* amorphous mixed oxide of indium, gallium and zinc in the atomic proportions 4:1:1, O atom (bonded to 2 In and 1 Ga at 1.82 to 2.17 Å), defect-free, quenched sample 3: LAK on r2SCAN geometries (remark: such values missed their lab check; a learned potential made the glass) quadrupole coupling C_Q of ¹⁷O 4.72 MHz
* reaction Ru(dmpd)* + O* → Ru* + CH3C(CH2)CHC(CH3)CH2O* on Ru(10-11), dmpd: 2,4-dimethylpentadienyl: rev-vdW-DF2 (remark: this method missed its lab check; the saddle is only one stage's, and another may be higher; a much lower path may exist; DFT didn't follow the whole path) activation barrier from the separately adsorbed reactants 3.14 eV